Computed values

| crystal | symmetry | system | theory | remark | result |
|---|---|---|---|---|---|
| HfZrSi2O8 | I-4m2 | +1.6% biaxial strain in the (001) plane | DFT (PBE) | - | volume 11.4 Å³/atom |
| YZnGaO4 | R3m | +1.6% biaxial strain in (10-10), no Poisson relaxation | DFT (PBE) | doubtful | hole mass (harmonic mean over directions) 1.694 m_e |
| Cs2CdZnO3 | Pc | +1% isotropic strain within the (100) plane | DFT (PBEsol) | - | calculated band gap 0.83 eV |
| Hf3InN4 | Pm-3m | - | MACE-MPA-0 (machine-learned potential) | - | volume 11.9 Å³/atom |